Simulation summary

Q: What does r2SCAN meta-GGA give for an O atom (bonded to 1 In, 1 Ga and 1 Zn; 3.17 Å from the defect) at an O vacancy holding one H (charge +1; as H on metal; the missing O was bonded to 2 In and 2 Zn; nearest metals In at 2.2 Å, Zn at 2.3 Å, Zn at 3.2 Å, In at 3.3 Å and Ga at 3.5 Å) in reduced-density amorphous InGaZnO4 (ρ = 5.24 g cm⁻³) (remark: such values missed their lab check; a learned potential made the glass; includes a lasting rearrangement of the glass)?
A: The C_Q(¹⁷O) is 5.79 MHz and the electric field gradient asymmetry parameter is 0.15.

Task: estimate the r2SCAN+rVV10 result for a shorted capacitor of tetragonal (P4mm) BaTiO3 (001) between Pd(001) electrodes (16 cation planes thick, ending in TiO2 below and BaO above, fcc Pd strained to fit the film, abrupt single-domain model, polarized toward the top interface) (remark: not checked against measurements).
Answer: fraction of the bulk out-of-plane polarization retained at the center of the film 103 %

Task: estimate the PBEsol on r2SCAN geometries result for Ni in solid solution in Ti5Si3 (P63/mcm) (rich limits set by the pure elements or spontaneous vacancies, ignoring other compounds) (remark: not checked against measurements; a lower electronic state may exist).
Answer: Q_int (equilibrium, Ti-rich, from the most stable site) 1.10 eV and Q_int (equilibrium, Si-rich, from the most stable site) 1.12 eV

Task: estimate the r2SCAN+rVV10 result for the reaction [C7H5O2]* + Ru(EtCp)2 → EtCp* + [C7H5O2]Ru(EtCp) (Ru(EtCp)2 = bis(ethylcyclopentadienyl)ruthenium) at a full inhibitor layer of benzoic acid (bound by PhCOOH + NH2* → C7H5O2* + NH3; 4.3 per nm²) on amorphous Si3N4 surface with 4.3 NH2 nm⁻² and 4.3 NH nm⁻² (1.16 nm² cell) (remark: not checked against measurements; from a constrained structure, not a true saddle; its edge-sharing tetrahedra may be unusually reactive; one patch of a glass that a learned potential made; the slab has a lower form).
Answer: transition-state level, with the zero of energy at the separated reactants 10.09 eV and energy barrier with respect to the adsorbed state 10.79 eV

Task: estimate the rev-vdW-DF2 result for an anti-aligned SnS2-on-GaS bilayer in the AbbA CbA registry (sites lettered from the bottom, anions in capitals, strained to a common lattice) (remark: not checked against measurements).
Answer: E_VBM − E_vac (top side) -6.324 eV and conduction band minimum relative to the top vacuum level -5.399 eV

Task: estimate the CCSD(T)//PBE0-D3(BJ) result for the gas-phase reaction MoOCl4 + H2 → Mo(O)HCl3 + HCl (remark: not checked against measurements).
Answer: enthalpy of activation at 298 K (one step, relative to separated reactants) 132.4 kJ mol⁻¹

Task: estimate the binary-encounter-Bethe (BEB) theory on Hartree-Fock orbitals with an ωB97M-V threshold result for gaseous In(MeCp) (name: (methylcyclopentadienyl)indium) (remark: not checked against measurements).
Answer: 70 eV total electron ionisation (EI) cross-section 18.1 Å², 100 eV total electron ionisation (EI) cross-section 17.5 Å², 200 eV total electron ionisation (EI) cross-section 13.8 Å², 500 eV total electron ionisation (EI) cross-section 8.21 Å² and 1000 eV total electron ionisation (EI) cross-section 5.01 Å²

Q: What does r2SCAN meta-GGA give for F at the Σ9 (114)[1-10] symmetric tilt grain boundary in fcc Rh (most stable site, one solute atom per 1.23 nm²)?
A: The shortest F-Rh distance from the solute is 2.15 Å, the Bader partial charge of the F impurity atom is -0.68 e and the Voronoi cell volume of the F solute is 13.9 Å³.